DFT results

Compound, Symmetry, Theory, ħω_p [eV], r.m.s. Fermi speed [×10⁵ m/s], Product of electrical resistivity ρ and carrier mean free path λ [×10⁻¹⁶ Ω m²], Smallest intraband plasma frequency [eV], Maximum plasma energy ħω_p [eV], ρλ product along the best axis [×10⁻¹⁶ Ω m²]
iridium tin boride Ir7Sn4B3, P63/m, DFT (r2SCAN), 2.46, 2.94, 28.2, 2.15, 2.98, 20.4